Calculated properties

[rev-vdW-DF2 on r2SCAN+rVV10 geometries] amorphous SiO2, one NO molecule, at one cell's lowest site, centred 3.14 Å from the nearest atom of the undisturbed glass, closest contact N to O 2.99 Å (remark: not checked against measurements; a learned potential made the glass; the search can miss sites where the gas takes an electron or reacts): solution energy (relative to the free gas, negative if bound) = -0.34 eV
[DFT-r2SCAN] Cu in Fm-3m, Cu-site Si at the (111) ISF: net atomic charge of Si from Bader analysis, site nearest the fault plane = 0.09 e, nearest-neighbor distance of Si on the site nearest the fault plane = 2.519 angstrom, Bader charge of Si far from the fault = 0.10 e, shortest bond length of Si in the bulk-like region away from the fault = 2.521 angstrom, V_rel (far from the fault) = 0.7 Å^3
[TASK on r2SCAN+rVV10 geometries] tetragonal PbZr0.5Ti0.5O3(001) film (space group P4mm) between two short-circuited SrO-terminated SrIrO3(001) electrodes, 17 cation planes thick, ending in (Zr,Ti)O2, ordered alloy, cubic perovskite SrIrO3 strained to fit the film, abrupt single-domain model (remark: the same calculation in HSE06 missed its lab check; sensitive to spin; a band edge is near the Fermi level in r2SCAN+rVV10, so carriers may spill into the film): φ_Bn at the interface where P points from the electrode into the film = 2.79 eV, φ_Bn at the interface where P points from the film into the electrode = 0.36 eV, φ_Bp at the interface where P points from the electrode into the film = 0.66 eV, depth of the valence-band maximum below the electrode Fermi level (P toward the interface) = 3.08 eV
[transition-state theory on rev-vdW-DF2//r2SCAN+rVV10] H-terminated Si(001)-(2×1) apart from the reaction site, with one Ga atom in the nearest equivalent top-layer site not bonded to the reaction site, reaction SiH2Cl2(g) → SiH2Cl* + Cl* (dissociative adsorption) at the two atoms of one dimer (bare Si and bare Si), Ga site unoccupied by H, 2.36 nm² periodic cell (remark: r2SCAN+rVV10 missed its lab check on barriers): log10 of the rate in s⁻¹ per unoccupied site for gas-phase reactant at 1 Torr crossing the barrier at 400 °C = 3.2, log10 of the rate in s⁻¹ per unoccupied site for gas-phase reactant at 1 Torr crossing the barrier at 600 °C = 2.8, log10 of the rate in s⁻¹ per unoccupied site for gas-phase reactant at 1 Torr crossing the barrier at 800 °C = 2.6, log10 of the rate in s⁻¹ per unoccupied site for gas-phase reactant at 1 Torr crossing the barrier at 1000 °C = 2.5, log₁₀ of the first-order rate constant for reaction from the adsorbed state, in s⁻¹, at 400 °C = 11.0, log₁₀ of the first-order rate constant for reaction from the adsorbed state, in s⁻¹, at 600 °C = 11.2
[PBE0-D3(BJ)//ωB97X-D3(BJ)] gaseous TaS, name: tantalum monosulfide (remark: not checked against measurements; includes a large, rough spin-orbit shift; a ground state's spin is unsure): VEA = 1.22 eV, EA (adiabatic) = 1.30 eV
[DD-RSH-CAM] alpha-Si3N4, boron on the nitrogen site, site 2a, first coordination shell 3 × Si, average site–Si distance 1.73 Å: distance between B and its nearest neighbor N in the +2 charge state = 1.55 angstrom, B displacement from the ideal lattice site, charge state +2 = 0.83 angstrom, distance between B and its nearest neighbor N in the +1 charge state = 1.63 angstrom, B displacement from the ideal lattice site, charge state +1 = 0.73 angstrom, distance between B and its nearest neighbor N in the 0 charge state = 1.73 angstrom, B displacement from the ideal lattice site, charge state 0 = 0.63 angstrom
[harmonic transition-state theory on r2SCAN+rVV10//rev-vdW-DF2] HI* + * → H* + I* on Mo(110), with * a surface site (remark: the same calculation in rev-vdW-DF2 missed its lab check on barriers; the saddle is mainly another motion than the bond's breaking): log10(k_f/s⁻¹) at 200 °C = 12.4, log10(k_f/s⁻¹) at 300 °C = 12.4, log10(k_f/s⁻¹) at 400 °C = 12.4, log10 of the reverse rate constant in s⁻¹ at 300 °C, per site at unit coverages = -10.3, log₁₀ of the surface reaction probability per collision from the gas phase at 300 °C = 0.0
[DFT-r2SCAN] non-crystalline In–Ga–Zn oxide with [In]:[Ga]:[Zn] = 1:4:1, Ga atom (bonded to 5 O; 3.56 Å from the defect) at interstitial H (charge +1; as a hydroxyl; nearest metals Ga at 2.3 Å, Zn at 2.5 Å, Ga at 2.5 Å, Ga at 2.5 Å and Zn at 2.8 Å) (remark: such values missed their lab check; a learned potential made the glass): ⁷¹Ga C_Q = -13.9 MHz, η (EFG) = 0.77
[r2SCAN+rVV10] a single Mo adatom on Co(0001) with Mn in a quarter of its top layer (remark: not checked against measurements; the added element's arrangement is assumed): activation energy for adatom hopping along the easiest direction = 0.636 eV
[DFT-r2SCAN] non-crystalline In–Ga–Zn oxide with [In]:[Ga]:[Zn] = 1:1:4, In atom (with a share of the trapped electrons; neighbours O at 2.06, 2.06, 2.12 and 2.23 Å; nearest metal Zn at 2.82 Å; 1.92 Å from the defect) at an O vacancy (charge 0; the missing O was bonded to 1 In and 3 Zn; nearest metals Zn at 1.5 Å, Zn at 1.7 Å, In at 1.9 Å, Zn at 2.5 Å and Zn at 3.6 Å) (remark: such values missed their lab check, which had only other elements; a learned potential made the glass): ¹¹⁵In quadrupole coupling C_Q (eQV_zz/h) = -205 MHz, η (EFG) = 0.42
[r2SCAN+rVV10] isolated GaN(0001) slab of 7 cation planes built from the P6_3mc wurtzite phase, unpassivated (remark: not checked against measurements): polar displacement at the film centre normalised to bulk, projected on the bulk polarisation direction = 92 %, abs. IP polar displacement, cations vs. anions, film center = 0.000 angstrom, polar displacement of cations relative to anions at the film center, toward the positive surface = 0.590 angstrom
[DFT-HSE06] YPd5Al2 in I4/mmm, structure optimized with r2SCAN: a-axis ρ₀λ figure of merit in the constant-mean-free-path approximation = 17.1 ×10⁻¹⁶ Ω m², resistivity–mean free path product for transport along c, constant-λ approximation = 38.0 ×10⁻¹⁶ Ω m², ρλ product (constant mean free path, from the direction-averaged conductivity) = 20.9 ×10⁻¹⁶ Ω m²
[r2SCAN on r2SCAN+rVV10 geometries] vacuum-separated HfO2 (111) slab containing 5 cation planes and constructed from the non-centrosymmetric orthorhombic structure (space group Pca2_1), polar along c, each face carrying 1 H2O per 45 Å² cell, with 1 H⁺ fewer on the positive face and 1 more on the negative face (remark: not checked against measurements): surface formation energy (mean of both faces, relative to the crystal and free H2O at 0 K) = 0.82 J/m2, relative energy (references: bulk monoclinic P21/c and free H2O, 0 K) = 291.1 meV per cation, bulk energy difference ΔE, parent phase minus monoclinic (P21/c) phase = 61.7 meV per cation, energy change per cell on H2O uptake, relative to the bare film (negative if favourable) = -3.831 eV
[r2SCAN+rVV10] wurtzite-structure Al0.67Sc0.33N with 50% of its cation sites occupied by Ga, stress-free, Ga24Sc16Al8N48 SQS supercell, one configuration: average Z*_Born(Ga) for directions perpendicular to c = 2.70 e, mean Born effective charge of gallium parallel to the c axis = 2.81 e, average Z*_Born(Al) for directions perpendicular to c = 2.66 e, mean Born effective charge of aluminum parallel to the c axis = 2.72 e, average Z*_Born(Sc) for directions perpendicular to c = 3.03 e, mean Born effective charge of scandium parallel to the c axis = 3.28 e
[DFT-r2SCAN] amorphous InGaZnO4 (cooled at 3 K/ps), O atom (bonded to 3 Ga and 1 Zn at 1.85 to 2.18 Å), defect-free, quenched sample 8 (remark: such values missed their lab check; a learned potential made the glass): C_Q(¹⁷O) = -2.40 MHz, η (EFG) = 0.72
[transition-state theory on rev-vdW-DF2//r2SCAN+rVV10] non-crystalline Al2O3 with 7.2 surface OH groups per square nanometer, reaction O-H* + B2H6 → O-B2H5* + H2, 10 Pa gas pressure, 1.11 nm² cell (remark: this method missed its lab check on sticking probabilities; a higher saddle may lie on the way; one patch of a glass that a learned potential made; other bonds change too; the slab has a lower form): log10(k_−1/s⁻¹) for the reverse step at 250 °C = 0.8, log10 γ (γ = reaction probability per collision) at 250 °C = -6.2